- Rh4Ni (R-3m), (0001) surface, 10.7 Å film: DFT-r2SCAN magnetic moment per atom 0.56 Bohr magnetons per atom
- In2Se (P63/mmc): AM05 DOS within ~0.4 eV of EF 0.303 states/eV per atom
- MgSc2Sn2 (P4/mbm): DFT-PBEsol bulk elastic modulus 70 GPa
- Sc2Ni (Fd-3m), Co substituting for Ni, 1 in 8: TM calculated energy gap between occupied and unoccupied states 0.000 eV
- ordered AlAs0.5Sb0.5 (Pmm2), substitutional Se impurity at the Sb site (site 1 of 2), 1/12 substitution: DFT-r2SCAN lattice constant a 4.185 Å, lattice parameter b 12.57 Å, unit-cell edge length c 5.864 Å, average distance from the dopant site to its 4 nearest neighbors 2.578 Å, relative change in volume per atom -1.171 %
- α-Cs3Sb2Cl9 (P-3m1), Hg substituting for Sb, 1 in 4: DFT-r2SCAN lattice constant a 7.553 Å, unit-cell edge length c 9.270 Å, average distance from the dopant site to its 6 nearest neighbors 2.737 Å, relative change in volume per atom -2.629 %
- ordered TiPtS1.5Se2.5 (Pm), substitutional P impurity at the S site (site 3 of 3), 1/6 substitution: rVV10 DOS within ~0.4 eV of EF 0.392 states/eV per atom
- L12 NbRh3: HSE12+SOC calculated Eg 0.00 eV